Simulation summary

Compound, Space group, System, Theory, Result
Nb₂WAlC₂, #186, -, DFT (PBEsol), density of states within about 0.4 eV of the Fermi level 0.392 states/eV per atom; shear modulus (Hill average) 145.7 GPa; Young's modulus (Hill average) 361.8 GPa; elastic constant C11 425.9 GPa; elastic constant C12 149.7 GPa; elastic constant C13 142.8 GPa
Ti₃NbAl₄, #6, -, DFT (PBEsol), density of states within about 0.4 eV of the Fermi level 0.681 states/eV per atom; shear modulus (Hill average) 72.69 GPa; Young's modulus (Hill average) 183.6 GPa; highest zone-centre vibration of the computed cell 362.9 cm⁻¹; energy of mixing from TiAl and NbAl in the Pnma structure -5.025 meV/atom; Poisson's ratio (Hill average) 0.263
YZrPb, #129, -, DFT (PBEsol), density of states within about 0.4 eV of the Fermi level 0.836 states/eV per atom
Rh₃Pt₃Au₂Zn₄, #139, under uniaxial strain of -0.8% in the [001] direction, r2SCAN+SOC, density of states within about 0.4 eV of the Fermi level 0.651 states/eV per atom